First-principles data

r2SCAN+rVV10 run on a free-standing (111) film of 5 cation layers cut from polar orthorhombic (Pca21) HfO2, polar axis c, at +1.5% biaxial strain, bare (remark: this method missed its lab check) finished: change from the bulk in the spacing between cation layers 1 and 2 (counted from the polarization's positive face) = -0.4 %, change from the bulk in the spacing between cation layers 2 and 3 (counted from the polarization's positive face) = 0.5 %, change from the bulk in the spacing between cation layers 3 and 4 (counted from the polarization's positive face) = 0.3 %, change from the bulk in the spacing between cation layers 4 and 5 (counted from the polarization's positive face) = -0.2 %
rev-vdW-DF2 run on a 2-atom Pt cluster on bare α-Al2O3(0001), unreacted with the surface (remark: the same calculation in r2SCAN+rVV10 missed its lab check; the flat form isn't level) finished: energy of the heaped or upright form less the flat-lying form = 0.66 eV